| formula | symmetry | system | theory | maximum displacement of a host atom from its unrelaxed position [angstrom] |
|---|---|---|---|---|
| Ba2Au5As3 | P-4m2 | neutral Kr interstitial, 30-atom cell | DFT-r2SCAN | 1.827 |
| Sb3O4Cl | P2/c | neutral H interstitial, 32-atom cell | DFT-r2SCAN | 0.775 |
| MgZr3Pt2PdIn2 | #8 | neutral Zr self-interstitial (Zr_i), simulation box of 27 atoms | DFT-r2SCAN | 1.101 |
| Zr3Ge | P1 | neutral Zr interstitial, 32-atom cell | DFT-r2SCAN | 1.555 |